Simulation summary

Crystal & Space group & Functional & Theoretical onset above band gap [eV] & Onset of direct absorption at 10 per μm [eV] & Direct absorption at 589 nm [per μm] & Efficiency of an ideal solar cell 0.5 μm thick by direct absorption [%] \\
\hline
orthorhombic Ca$_{2}$RuO$_{4}$ & No. 61 & r2SCAN shifted to the HSE06 gap & 0.06 & 2.15 & 3.9 & 18.5 \\
monoclinic Na$_{2}$MgNpSe$_{4}$ & No. 10 & r2SCAN shifted to the HSE06 gap & 0.19 & 2.78 & 0.018 & 16.1 \\